We ran PBEsol on Li2WO4 (P-1) and found that its theoretical band gap is 3.14 eV. When Li2WO4 (R-3) is measured, the optical gap is 3.5 eV (indirect allowed Tauc fit, UV-Vis Kubelka-Munk Tauc plot).
When Ca2PbMoO6 (R3) is calculated with HSE06, the theoretical band gap is 3.03 eV.
When NaGeSbO$_{5}$ (C2/c) is calculated with HSE06, the theoretical band gap is 4.14 eV.
We ran HSE06 on Ag$_{3}$BO$_{3}$-II (R$\bar{3}$c) and found that its theoretical band gap is 1.84 eV.
When Tl$_{2}$GeF$_{6}$ (Fm$\bar{3}$m) is calculated with HSE06, the theoretical band gap is 5.93 eV.
When Rb2Cu2ZrS4 (C2/m) is calculated with HSE06, the theoretical band gap is 0.91 eV.
When TlIn$_{3}$I$_{4}$ (Pm) is calculated with r2SCAN, the theoretical band gap is 1.80 eV.
When LaPdHg (P$\bar{6}$2m) is calculated with r2SCAN, the theoretical band gap is 0.00 eV.
When LiAlSnTe4 (I-4) is calculated with HSE06, the theoretical band gap is 1.32 eV.
When TlThNS (P$\bar{3}$m1) is calculated with HSE06, the theoretical band gap is 2.05 eV.
We ran r2SCAN+rVV10 on Nd3Te4 (I-43d) (remark: 4f levels left out) and found that its theoretical band gap is 0.00 eV.
When Ba2AuSb2Cl (Pm) is calculated with r2SCAN+rVV10, the theoretical band gap is 0.00 eV.